DFT results

With DFT-r2SCAN, we obtain for orthorhombic Al<sub>6</sub>VTa (Amm2, orthorhombic) a density of 5.427 g/cm³, a mean distance to the nearest neighbour of 2.655 Å, a lattice constant a of 8.382 Å, a lattice constant b of 5.364 Å and a lattice constant c of 16.08 Å.
With DFT-PBEsol, we obtain for BaCo2Si (P63/mmc) (remark: doubtful) a density of 6.049 g/cm³ and a lattice constant c of 11.06 Å.